Calculations on the reaction O-H* + Si2Cl6 → O-SiCl3* + SiHCl3 on a-SiO2 with a surface OH coverage of 4.1 per nm² (1.45 nm² surface unit cell, gas-phase pressure of 10 Pa) with transition-state theory on r2SCAN+rVV10 (remark: this method missed its lab check on sticking probabilities; a lower path may exist; one patch of a glass that a learned potential made; the slab has a lower form; with estimated vibrations) yield a log10(r_net / s⁻¹) per site at 150 °C, competing reactions neglected of -13.5, a log10(r_net / s⁻¹) per site at 250 °C, competing reactions neglected of -11.3, a log10(r_net / s⁻¹) per site at 350 °C, competing reactions neglected of -9.7 and a log10(r_net / s⁻¹) per site at 450 °C, competing reactions neglected of -8.6.
With transition-state theory on r2SCAN+rVV10, we obtain for the reaction NH2* + benzaldehyde → N=C7H6* + H2O on amorphous Si3N4 with 4.3 NH2 and 4.3 NH per nm² (1.16 nm² cell, gas at 10 Pa) (remark: this method missed its lab check on sticking probabilities; its edge-sharing tetrahedra may be unusually reactive; one patch of a glass that a learned potential made; the saddle may be that of another motion; the slab has a lower form; with estimated vibrations) a log10(r_net / s⁻¹) per site at 150 °C, competing reactions neglected of -13.0, a log10(r_net / s⁻¹) per site at 250 °C, competing reactions neglected of -11.2, a log10(r_net / s⁻¹) per site at 350 °C, competing reactions neglected of -9.9 and a log10(r_net / s⁻¹) per site at 450 °C, competing reactions neglected of -8.9.
With transition-state theory on optB88-vdW//r2SCAN+rVV10, we obtain for the reaction triazole → C2H2N3* + H* (by N-H scission, on the surface's metal atoms; triazole = 1,2,4-triazole) on TiN (100), bare (1.16 nm² surface unit cell, gas-phase pressure of 10 Pa) (remark: r2SCAN+rVV10 missed its lab check on sticking probabilities; assumes that the H is carried off; with estimated vibrations) a log10(r_net / s⁻¹) per site at 150 °C, competing reactions neglected of 1.8, a log10(r_net / s⁻¹) per site at 250 °C, competing reactions neglected of 1.6, a log10(r_net / s⁻¹) per site at 350 °C, competing reactions neglected of 1.4 and a log10(r_net / s⁻¹) per site at 450 °C, competing reactions neglected of 1.3.
With transition-state theory on rev-vdW-DF2//r2SCAN+rVV10, we obtain for the reaction Ge-H* + BCl3 → Ge-Cl* + BHCl2 on Si0.5Ge0.5(100)-(2×1), with one H on each dimer atom (1.22 nm² cell, gas at 10 Pa) (remark: this method missed its lab check on sticking probabilities; one random arrangement of the alloy) a log10(r_net / s⁻¹) per site at 150 °C, competing reactions neglected of -2.1, a log10(r_net / s⁻¹) per site at 250 °C, competing reactions neglected of -1.6, a log10(r_net / s⁻¹) per site at 350 °C, competing reactions neglected of -1.3 and a log10(r_net / s⁻¹) per site at 450 °C, competing reactions neglected of -1.0.
With transition-state theory on r2SCAN+rVV10, we obtain for the reaction HfCp(NMe2)3 → Hf(C5H5)(NMe2)2* + NMe2* (HfCp(NMe2)3 = (cyclopentadienyl)tris(dimethylamido)hafnium) at a full inhibitor layer of butanethiol (bound by BuSH → C4H9S* + ½ H2; 5.7 per nm²) on bare Ru(0001) (1.57 nm² cell, gas at 10 Pa) (remark: not checked against measurements; a surface atom is drawn up, over an unknown barrier; from a constrained structure, not a true saddle; the final products' energy is unknown; the inhibitors move aside, over an unknown barrier; with estimated vibrations) a log10(r_net / s⁻¹) per site at 150 °C, competing reactions neglected of -95.2, a log10(r_net / s⁻¹) per site at 250 °C, competing reactions neglected of -78.3 and a log10(r_net / s⁻¹) per site at 350 °C, competing reactions neglected of -66.8.
Calculations on the reaction Mo(NMe2)4 → Mo(NMe2)3* + NMe2* (Mo(NMe2)4 = tetrakis(dimethylamido)molybdenum) at a full inhibitor layer of acetic acid (bound by AcOH → C2H3O* + O* + ½ H2; 3.9 per nm²), less one molecule per cell, on clean Mo(110) (1.54 nm² surface unit cell, gas-phase pressure of 10 Pa) with transition-state theory on rev-vdW-DF2//r2SCAN+rVV10 (remark: not checked against measurements; each molecule is taken to wait as the bound ion; its electronic state is in doubt; the adsorbed precursor is ionized, so this holds only at about one per cell; the product can fall back, so it assumes a further step that takes 1 s; with estimated vibrations) yield a log10(r_net / s⁻¹) per site at 150 °C, competing reactions neglected of 0.9, a log10(r_net / s⁻¹) per site at 250 °C, competing reactions neglected of -1.4 and a log10(r_net / s⁻¹) per site at 350 °C, competing reactions neglected of -3.9.
Calculations on the reaction HfCl4 → HfCl3* + Cl* at a full inhibitor layer of pentanenitrile (bound by BuCN → C5H8N* + ½ H2; 2.7 per nm²) on clean W(110) (1.48 nm² surface unit cell, gas-phase pressure of 10 Pa) with transition-state theory on r2SCAN+rVV10 (remark: not checked against measurements; from a constrained structure, not a true saddle; the product can fall back, so it assumes a further step that takes 1 s; the top may be a constrained point on the way into the layer; with estimated vibrations) yield a log10(r_net / s⁻¹) per site at 150 °C, competing reactions neglected of -2.2, a log10(r_net / s⁻¹) per site at 250 °C, competing reactions neglected of -4.5 and a log10(r_net / s⁻¹) per site at 350 °C, competing reactions neglected of -6.0.
With transition-state theory on ωB97M-V//r2SCAN+rVV10, we obtain for the reaction O-H* + CoCp(CO)2 → O-Co(CO)2* + CpH (CoCp(CO)2 = dicarbonyl(cyclopentadienyl)cobalt) on amorphous Al2O3 with 7.2 OH per nm² (1.11 nm² cell, gas at 10 Pa) (remark: r2SCAN+rVV10 missed its lab check on sticking probabilities; includes a surface proton's move; one patch of a glass that a learned potential made; the slab has a lower form) a log10(r_net / s⁻¹) per site at 150 °C, competing reactions neglected of -11.0, a log10(r_net / s⁻¹) per site at 250 °C, competing reactions neglected of -9.1, a log10(r_net / s⁻¹) per site at 350 °C, competing reactions neglected of -7.8 and a log10(r_net / s⁻¹) per site at 450 °C, competing reactions neglected of -6.9.
Calculations on the reaction [C2H3O2]* + MoCl5 → Cl* + [C2H3O2]MoCl4* at a full inhibitor layer of acetic acid (bound by AcOH → C2H3O2* + ½ H2; 6.7 per nm²), less one molecule per cell, on bare Cu(111) (1.48 nm² cell, gas at 10 Pa) with transition-state theory on optB88-vdW//r2SCAN+rVV10 (remark: not checked against measurements; from a constrained structure, not a true saddle; the adsorbed precursor is ionized, so this holds only at about one per cell; the product can fall back, so it assumes a further step that takes 1 s; the rate leaves out the wait in a deeper state, so may be far too fast; the top may be a constrained point on the way into the layer; with estimated vibrations) yield a log10(r_net / s⁻¹) per site at 250 °C, competing reactions neglected of 1.4, a log10(r_net / s⁻¹) per site at 400 °C, competing reactions neglected of -1.9 and a log10(r_net / s⁻¹) per site at 550 °C, competing reactions neglected of -4.0.
With transition-state theory on rev-vdW-DF2//r2SCAN+rVV10, we obtain for the reaction C5H13O2Si* + H* → C3H8 + C2H6O2Si* at a full inhibitor layer of trimethoxy(propyl)silane (bound by Si(nPr)(OMe)3 + H* → SiC5H13O2* + CH4O; 2.5 per nm²) on a-HfO2 with a surface OH coverage of 6.7 per nm² (slab cell with a surface area of 1.19 nm²) (remark: r2SCAN+rVV10 missed its lab check on layers' densities and losses; one patch of a glass that a learned potential made; the loss may only thin the layer; with estimated vibrations) a log10(r_net / s⁻¹) per site at 150 °C, competing reactions neglected of -10.3, a log10(r_net / s⁻¹) per site at 250 °C, competing reactions neglected of -5.6, a log10(r_net / s⁻¹) per site at 350 °C, competing reactions neglected of -2.4 and a log10(r_net / s⁻¹) per site at 450 °C, competing reactions neglected of -0.1.
With transition-state theory on ωB97M-V//r2SCAN+rVV10, we obtain for the reaction C5H7O2* + H2O → Hacac + OH* at a full inhibitor layer of acetylacetone (enol) (bound by Hacac + OH* → C5H7O2* + H2O; 2.0 per nm²) on a-TiO2 with a surface OH coverage of 4.1 per nm² (1.46 nm² surface unit cell, gas-phase pressure of 10 Pa) (remark: r2SCAN+rVV10 missed its lab check on layers' densities and losses; one patch of a glass that a learned potential made; the loss may only thin the layer) a log10(r_net / s⁻¹) per site at 150 °C, competing reactions neglected of -3.1, a log10(r_net / s⁻¹) per site at 250 °C, competing reactions neglected of -1.3, a log10(r_net / s⁻¹) per site at 350 °C, competing reactions neglected of -0.4 and a log10(r_net / s⁻¹) per site at 450 °C, competing reactions neglected of -0.1.